* gaseous ZrF(NH2), name: amidofluorozirconium: binary-encounter-Bethe (BEB) theory on Hartree-Fock orbitals with an ωB97M-V threshold (remark: not checked against measurements; Hartree-Fock's electronic state may differ from DFT's; a ground state's spin is unsure) electron-impact TICS at 50 eV 8.02 Å², electron-impact TICS at 70 eV 8.41 Å², electron-impact TICS at 100 eV 8.23 Å², electron-impact TICS at 200 eV 6.69 Å², electron-impact TICS at 500 eV 4.04 Å², electron-impact TICS at 1000 eV 2.48 Å²